Computed values

attack of aqueous HF, accompanied by HCl, that breaks the Si–Si bond of the Si cluster model Si(SiH3)2(OH)-SiH3, extra explicit H2O: 3, etchant: 1 mol/L, preassociated, mechanism: associative
functional: r²SCAN-D4/SMD//B3LYP-D4
remark: this method missed its lab check; the change with temperature is unreliable
log10 of the Eyring rate per bond in s⁻¹ (80 °C, 1 mol/L of preassociated etchant): -6.4

aqueous Ga(OH)2(H2O)-PH2 + HF reaction (Ga–P cleavage, GaP cluster model), no further explicit waters, etchant at 1 mol/L, a path on which the metal first binds the new group
functional: r²SCAN-D4/SMD//B3LYP-D4
remark: this method missed its lab check; the change with temperature is unreliable; the metal has fewer neighbors than in many solids, so may react far more easily than its film; the metal may hold too few waters; ωB97M-V's barriers on metals are below measured ones
log10 of the Eyring rate per bond in s⁻¹ (80 °C, 1 mol/L of etchant): 3.5

the aqueous cleavage of the Si-O bond of Si(OH)3-OSi(OH)3 (a cluster model of SiO2) by F⁻ with NH4⁺, 3 further explicit waters, etchant at 1 mol/L, its parts already together, associative path
functional: PBE0-D3(BJ)/SMD//B3LYP-D4
remark: this method missed its lab check; the change with temperature is unreliable
log10 of the Eyring rate per bond in s⁻¹ (80 °C, 1 mol/L of preassociated etchant): 4.0

the aqueous cleavage of the Si-N bond of Si(OH)3-NHSiH3 (a cluster model of silicon nitride) by water (helped by acetic acid), 3 further explicit waters, etchant at 1 mol/L, associative path
functional: PBE0-D3(BJ)/SMD//B3LYP-D4
remark: this method missed its lab check; the change with temperature is unreliable; ωB97M-V's Si-N barriers are far below those from measured etch rates
log10 of the Eyring rate per bond in s⁻¹ (80 °C, 1 mol/L of etchant): 4.3

hydrolytic Si–O bond scission of SiF3-OH by H3O⁺ in aqueous acid, associative pathway, 3 additional explicit waters, etchant concentration 1 mol/L
functional: LC-ωPBE-D3(BJ)/SMD//B3LYP-D4
remark: this method missed its lab check; the change with temperature is unreliable; probably too high, as the hydronium must stay beside the bond
log10 of the Eyring rate per bond in s⁻¹ (80 °C, 1 mol/L of etchant): 1.1
log10 of the Eyring rate per bond in s⁻¹ (160 °C, 1 mol/L of etchant): 1.1

the aqueous cleavage of the In-O bond of In(OH)2(H2O)-OIn(OH)2(H2O) (a cluster model of In2O3) by H2PO4⁻, 3 further explicit waters, etchant at 1 mol/L, a path on which the metal first binds the new group
functional: LC-ωPBE-D3(BJ)/SMD//B3LYP-D4
remark: this method missed its lab check; the change with temperature is unreliable; the metal has fewer neighbors than in many solids, so may react far more easily than its film; the metal may hold too few waters; ωB97M-V's barriers on metals are below measured ones; forms with a further bridge, which can be much lower, were left out
log10 of the Eyring rate per bond in s⁻¹ (80 °C, 1 mol/L of etchant): 5.9
log10 of the Eyring rate per bond in s⁻¹ (160 °C, 1 mol/L of etchant): 7.1

the aqueous oxidation of the Ge-H bond of Ge(SiH3)F2-H (a cluster model of SiGe) by H2O2, 3 further explicit waters, etchant at 1 mol/L, multistep oxidation
functional: r²SCAN-D4/SMD//B3LYP-D4
remark: this method missed its lab check; the change with temperature is unreliable; ωB97M-V's barriers for Ge and SiGe are far above those from measured etch rates
log10 of the Eyring rate per bond in s⁻¹ (80 °C, 1 mol/L of etchant): -0.8

hydrolysis of the In–N bond in the InN cluster model In(OH)2(H2O)-NHIn(OH)2(H2O) by H2O in aqueous solution, hydrolysis in pure water, 3 additional explicit water molecules
functional: LC-ωPBE-D3(BJ)/SMD//B3LYP-D4
remark: this method missed its lab check; the change with temperature is unreliable; the metal has fewer neighbors than in many solids, so may react far more easily than its film; the metal may hold too few waters; ωB97M-V's barriers on metals are below measured ones; forms with a further bridge, which can be much lower, were left out
log10 of the Eyring rate per bond in s⁻¹ (80 °C, in pure water): 3.8
log10 of the Eyring rate per bond in s⁻¹ (160 °C, in pure water): 5.5